Computed values

| crystal | space group | method | result |
|---|---|---|---|
| CsLiTcI₆ | P312 | r²SCAN+rVV10 | Tc spin moment magnitude (with SOC) 2.31 μB |
| Zr₄AuZn₃ | Pmm2 | DFT (r2SCAN) | plasma energy ħω_p 3.13 eV; rms band velocity at the Fermi level 3.04 ×10⁵ m/s; electrical resistivity times electron MFP 16.0 ×10⁻¹⁶ Ω m²; lowest plasma frequency ωp 1.21 eV; ωp,max 3.99 eV; resistivity scaling figure of merit ρλ for the best axis 10.3 ×10⁻¹⁶ Ω m² |
| Y2CdF8 | C2/m | DFT (r2SCAN) | m*h,b 5.8 m₀; effective mass of holes in a direction inclined at 11° to [101̄] 13 m₀; hole effective mass at 29° from the c* axis 20 m₀ |
| HgPdF₄ | P2₁/c | DFT (r2SCAN) | first-neighbor distance r(Pd–F) 2.16 angstrom; first-neighbor distance r(Hg–F) 2.17 angstrom |
| LuCuO₂ | P6₃/mmc | DFT (r2SCAN) | electron effective mass 0.71 m₀ |
| YNiBi | P6₃mc | DFT (r2SCAN) | ε′(633 nm) 12; imaginary permittivity ε″ at 633 nm 27 |
| NaSr2NpTe4 | P2/m | r²SCAN+rVV10 | effective mass of holes in the [101̄] direction 0.49 m₀; effective mass of holes in the [101] direction 1.7 m₀; m*h,b 2.6 m₀ |
| ScPSe₃S | P1̄ | r²SCAN+rVV10 | average Bader volume of Sc 10.9 Å3; average Bader volume of P 13.5 Å3; average Bader volume of Se 32.3 Å3; average Bader volume of S 26.9 Å3 |
| Mn₃Pt₁₂Al | P4/mmm | DFT (r2SCAN) | EFG tensor eigenvalue Vzz for Al -0.20 ×10²¹ V/m²; EFG asymmetry (Al) 0.00; magnitude of CQ(Al) 0.723 MHz; highest nuclear quadrupole resonance frequency of aluminum 0.217 MHz |
| Na2SrSnS4 | R3c | DFT (r2SCAN) | mn* parallel to the (001) plane 0.43 m₀; me*[001] 0.52 m₀ |
| CsSi(P2O7)F | P21 | r²SCAN shifted to the HSE06 gap | long-wavelength refractive index 1.55; electronic part of the relative permittivity (εel) 2.39; index of refraction at 589 nm 1.55; birefringence in the long-wavelength limit 0.008; 589 nm birefringence 0.008; Abbe number (νd) 89 |
| NaPdPu2S4 | Cmcm | DFT (r2SCAN) | magnetic moment 1.1 μ_B/atom |